First-principles data

At the r²SCAN level, tetragonal CoFeGa (I4mm) shows a bulk modulus K of 158 GPa.
At the r²SCAN+rVV10 shifted to the HSE06 gap level, monoclinic CaCuSbTe3 (P21/m) shows a refractive index extrapolated to infinite wavelength of 3.72, an optical permittivity ε_opt of 13.9, a real part of the complex refractive index at 589 nm of 4.86, an optical anisotropy Δn in the long-wavelength limit of 0.111, a double refraction for 589 nm light of 1.113 and an E_onset (direct absorption, α = 1/μm) of 1.62 eV.